| formula | space group | method | remark | result |
|---|---|---|---|---|
| YCuSnSeS₂ | No. 9 | SevenNet-l3i5 (machine-learned potential) | - | Hill shear modulus 18.19 GPa; Young's modulus (Voigt–Reuss–Hill average) 47.09 GPa; highest phonon frequency at q = 0 for the cell used in the calculation 271.4 cm⁻¹; energy of mixing ΔE_mix (reference states: YCuSnS₃ and YCuSnSe₃, both in space group Ama2) 0.413 meV per atom; ν_VRH 0.294; longitudinal wave velocity of the polycrystalline aggregate 3.520 km s⁻¹ |
| ordered In₀.₅Ga₀.₅Se | No. 31 | N12 | doubtful: it relaxed to a cell whose proportions differ from the given one's by over 8% | Hill shear modulus 17.99 GPa; Young's modulus (Voigt–Reuss–Hill average) 42.42 GPa; ν_VRH 0.179; longitudinal wave velocity of the polycrystalline aggregate 2.867 km s⁻¹; speed of sound (shear waves, polycrystal) 1.792 km s⁻¹; Debye temperature from elastic wave velocities 200.0 K |
| sodium metaborate | No. 122 | PET-MAD-S 1.6 (machine-learned potential) | - | Hill shear modulus 94.79 GPa; Young's modulus (Voigt–Reuss–Hill average) 236.9 GPa; elastic stiffness constant C11 337.7 GPa; elastic stiffness constant C12 74.98 GPa; elastic stiffness constant C13 109.5 GPa; elastic stiffness constant C33 192.2 GPa |
| NbTa2Mo3 | Cmm2 | SevenNet-l3i5 (machine-learned potential) | - | Hill shear modulus 27.05 GPa; Young's modulus (Voigt–Reuss–Hill average) 77.95 GPa; ν_VRH 0.441; longitudinal wave velocity of the polycrystalline aggregate 4.591 km s⁻¹; speed of sound (shear waves, polycrystal) 1.494 km s⁻¹; Debye temperature from elastic wave velocities 197.1 K |
| intermetallic TaIrAu | No. 44 | SevenNet-0 (machine-learned potential) | doubtful: it relaxed to a cell whose proportions differ from the given one's by over 8% | Hill shear modulus 29.11 GPa; Young's modulus (Voigt–Reuss–Hill average) 82.53 GPa; ν_VRH 0.417; longitudinal wave velocity of the polycrystalline aggregate 3.324 km s⁻¹; speed of sound (shear waves, polycrystal) 1.253 km s⁻¹; Debye temperature from elastic wave velocities 164.6 K |
| KLi₂AsS₄ | No. 121 | PET-MAD-S 1.6 (machine-learned potential) | - | Hill shear modulus 17.52 GPa; Young's modulus (Voigt–Reuss–Hill average) 44.06 GPa; elastic stiffness constant C11 59.67 GPa; elastic stiffness constant C12 25.56 GPa; elastic stiffness constant C13 19.24 GPa; elastic stiffness constant C33 36.14 GPa |
| Ta2Nb4CN2 | C2 | SevenNet-0 (machine-learned potential) | - | Hill shear modulus 73.25 GPa; Young's modulus (Voigt–Reuss–Hill average) 201.6 GPa; ν_VRH 0.376; longitudinal wave velocity of the polycrystalline aggregate 6.001 km s⁻¹; speed of sound (shear waves, polycrystal) 2.672 km s⁻¹; Debye temperature from elastic wave velocities 373.2 K |
| BAl4As4Sb | I-4m2 | PBEsol | - | Hill shear modulus 40.48 GPa; Young's modulus (Voigt–Reuss–Hill average) 102.8 GPa; elastic stiffness constant C11 133.2 GPa; elastic stiffness constant C12 30.05 GPa; elastic stiffness constant C13 54.57 GPa |
| intermetallic WPt₅ | No. 189 | EAM (force field) | - | Hill shear modulus 42.49 GPa; Young's modulus (Voigt–Reuss–Hill average) 120.0 GPa; elastic stiffness constant C11 313.7 GPa; elastic stiffness constant C12 216.6 GPa; elastic stiffness constant C13 167.5 GPa; elastic stiffness constant C33 328.9 GPa |
| In2Ga2P3Sb | R3m | PET-OMAD-S (machine-learned potential) | - | Hill shear modulus 31.16 GPa; Young's modulus (Voigt–Reuss–Hill average) 80.12 GPa; elastic stiffness constant C11 107.9 GPa; elastic stiffness constant C12 40.37 GPa; elastic stiffness constant C13 35.39 GPa; elastic stiffness constant C33 122.7 GPa |
| ordered Ge₀.₅Si₂Sn₀.₅C₂ | No. 82 | PBEsol | - | Hill shear modulus 122.1 GPa; Young's modulus (Voigt–Reuss–Hill average) 293.0 GPa; elastic stiffness constant C11 296.1 GPa; elastic stiffness constant C12 80.28 GPa; elastic stiffness constant C13 107.3 GPa |
| Cs₂K₂OAt₂ | No. 139 | PBEsol | - | Hill shear modulus 4.37 GPa; Young's modulus (Voigt–Reuss–Hill average) 11.63 GPa; elastic stiffness constant C11 24.12 GPa; elastic stiffness constant C12 11.49 GPa; elastic stiffness constant C13 3.97 GPa |
| ordered RbInSi₀.₅Ge₁.₅O₆ | No. 1 | PBEsol | - | Hill shear modulus 45.86 GPa; Young's modulus (Voigt–Reuss–Hill average) 118.6 GPa; ν_VRH 0.293; longitudinal wave velocity of the polycrystalline aggregate 5.539 km s⁻¹; speed of sound (shear waves, polycrystal) 2.995 km s⁻¹ |
| scandium aluminum nitride Sc₂AlN₃ | No. 164 | rev-vdW-DF2 | - | Hill shear modulus 152.0 GPa; Young's modulus (Voigt–Reuss–Hill average) 369.0 GPa; elastic stiffness constant C11 434.9 GPa; elastic stiffness constant C12 117.6 GPa; elastic stiffness constant C13 88.22 GPa |
| Zr₂CO | No. 99 | SevenNet-l3i5 (machine-learned potential) | - | Hill shear modulus 85.99 GPa; Young's modulus (Voigt–Reuss–Hill average) 227.9 GPa; elastic stiffness constant C11 356.9 GPa; elastic stiffness constant C12 218.4 GPa; elastic stiffness constant C13 127.4 GPa; elastic stiffness constant C33 317.0 GPa |
| vanadium iron antimonide VFeSb | No. 216 | PBEsol | - | Hill shear modulus 64.12 GPa; Young's modulus (Voigt–Reuss–Hill average) 171.8 GPa; elastic stiffness constant C11 310.4 GPa; elastic stiffness constant C12 112.7 GPa; elastic stiffness constant C44 47.64 GPa |